titanium indium boride (Ti<sub>3</sub>InB) (Pm-3m, #221), (100) surface
functional: r2SCAN meta-GGA
remark: on the Ti2B side of (100), N next to Ti, H to B and Ti
r2SCAN energy of NH<sub>3</sub> fragments coadsorbed on neighboring sites: -1.97 eV

trigonal Na<sub>4</sub>Ti<sub>5</sub>O<sub>12</sub>
functional: r2SCAN meta-GGA
mass density: 3.73 g/cm3
ΔE vs. competing phases: -14 meV/atom
cohesive energy: 5.92 eV per atom

calcium zinc hafnium oxide (Ca<sub>23</sub>ZnHf<sub>4</sub>O<sub>32</sub>) (Amm2, #38)
functional: r²SCAN0
net spin moment: 0.00 μB/atom

Ta<sub>2</sub>NbTeI<sub>7</sub> (Cm, #8)
functional: the study of doping limits (r²SCAN+rVV10, against HSE06's band edges)
upper limit of the Fermi level under n-type doping, measured down from the CBM: -0.22 eV
E<sub>F</sub> − E<sub>V</sub> at the p-type doping limit: 0.00 eV